With LAK on r2SCAN geometries, we obtain for Si3Ge (P-4m2) with Te on 4.17% of the Si sites (1.5×10²¹ cm⁻³) (ordered alloy, periodic array of neutral dopants, site beside 2 Si and 2 Ge, at the undoped r2SCAN lattice, site symmetry mm2, no spin-orbit coupling) (remark: not checked against measurements; another form is close in energy, and other methods may prefer it) an energy of the conduction valley at 0.33 of the way from Γ to Z relative to the band edge (undoped host) of 0.156 eV and a change on doping in the energy of the conduction valley at 0.33 of the way from Γ to Z relative to the band edge of -0.170 eV.
Calculations on crystalline Si₃Ge (P-4m2) with 7.5×10²⁰ cm⁻³ of Bi impurities at 6.25% Ge-site occupancy (atomically ordered alloy, neutral dopants on a regular lattice, r2SCAN cell of the dopant-free crystal, SOC off) with HSE06 on r2SCAN geometries (remark: not checked against measurements) yield an energy of the conduction valley at 0.33 of the way from Γ to Z relative to the band edge (undoped host) of 0.179 eV and a change on doping in the energy of the conduction valley at 0.33 of the way from Γ to Z relative to the band edge of 0.132 eV.
With r2SCAN meta-GGA, we obtain for Si3Ge (P-4m2) with Bi on 2.08% of the Si sites (7.5×10²⁰ cm⁻³) (ordered alloy, periodic array of neutral dopants, site beside 2 Si and 2 Ge, at the undoped r2SCAN lattice, site symmetry mm2, no spin-orbit coupling) (remark: not checked against measurements; another form is close in energy, and other methods may prefer it) an energy of the conduction valley at 0.33 of the way from Γ to Z relative to the band edge (undoped host) of 0.189 eV and a change on doping in the energy of the conduction valley at 0.33 of the way from Γ to Z relative to the band edge of -0.049 eV.
With r2SCAN meta-GGA, we obtain for Si₃Ge:Ga (P-4m2, 4.17% of Si sites, [Ga] = 1.5×10²¹ cm⁻³) (ordered alloy, periodic array of neutral dopants, site beside 2 Si and 2 Ge, at the undoped r2SCAN lattice, site symmetry mm2, no spin-orbit coupling) (remark: not checked against measurements; another form is close in energy, and other methods may prefer it) an energy of the conduction valley at 0.33 of the way from Γ to Z relative to the band edge (undoped host) of 0.189 eV and a change on doping in the energy of the conduction valley at 0.33 of the way from Γ to Z relative to the band edge of 0.001 eV.
Calculations on Si₃Ge:Al (P-4m2, 12.5% of Ge sites, [Al] = 1.5×10²¹ cm⁻³) (atomically ordered alloy, neutral dopants on a regular lattice, r2SCAN cell of the dopant-free crystal, SOC off) with HSE06 on r2SCAN geometries (remark: not checked against measurements) yield an energy of the conduction valley at 0.33 of the way from Γ to Z relative to the band edge (undoped host) of 0.180 eV and a change on doping in the energy of the conduction valley at 0.33 of the way from Γ to Z relative to the band edge of -0.040 eV.
With r2SCAN meta-GGA, we obtain for crystalline Si₃Ge (P-4m2) with 3.8×10²⁰ cm⁻³ of Al impurities at 1.04% Si-site occupancy (ordered alloy, periodic array of neutral dopants, site beside 2 Si and 2 Ge, at the undoped r2SCAN lattice, site symmetry mm2, no spin-orbit coupling) (remark: not checked against measurements; another form is close in energy, and other methods may prefer it) an energy of the conduction valley at 0.33 of the way from Γ to Z relative to the band edge (undoped host) of 0.189 eV and a change on doping in the energy of the conduction valley at 0.33 of the way from Γ to Z relative to the band edge of 0.002 eV.
With HSE06 on r2SCAN geometries, we obtain for crystalline Si₃Ge (P-4m2) with 7.5×10²⁰ cm⁻³ of Sn impurities at 6.25% Ge-site occupancy (atomically ordered alloy, neutral dopants on a regular lattice, r2SCAN cell of the dopant-free crystal, SOC off) (remark: not checked against measurements) an energy of the conduction valley at 0.33 of the way from Γ to Z relative to the band edge (undoped host) of 0.179 eV and a change on doping in the energy of the conduction valley at 0.33 of the way from Γ to Z relative to the band edge of 0.007 eV.
Calculations on Si₃Ge:Sn (P-4m2, 12.5% of Ge sites, [Sn] = 1.5×10²¹ cm⁻³) (atomically ordered alloy, neutral dopants on a regular lattice, r2SCAN cell of the dopant-free crystal, SOC off) with TASK on r2SCAN geometries (remark: not checked against measurements) yield an energy of the conduction valley at 0.33 of the way from Γ to Z relative to the band edge (undoped host) of 0.254 eV and a change on doping in the energy of the conduction valley at 0.33 of the way from Γ to Z relative to the band edge of 0.028 eV.
Calculations on crystalline Si₃Ge (P-4m2) with 3.8×10²⁰ cm⁻³ of Ga impurities at 3.12% Ge-site occupancy (atomically ordered alloy, neutral dopants on a regular lattice, r2SCAN cell of the dopant-free crystal, SOC off) with r2SCAN meta-GGA (remark: not checked against measurements) yield an energy of the conduction valley at 0.33 of the way from Γ to Z relative to the band edge (undoped host) of 0.189 eV and a change on doping in the energy of the conduction valley at 0.33 of the way from Γ to Z relative to the band edge of -0.006 eV.
Calculations on Si3Ge (P-4m2) with Al on 1.56% of the Ge sites (1.9×10²⁰ cm⁻³) (ordered alloy, periodic array of neutral dopants, at the undoped r2SCAN lattice, no spin-orbit coupling) with TASK on r2SCAN geometries (remark: not checked against measurements) yield an energy of the conduction valley at 0.33 of the way from Γ to Z relative to the band edge (undoped host) of 0.254 eV and a change on doping in the energy of the conduction valley at 0.33 of the way from Γ to Z relative to the band edge of -0.007 eV.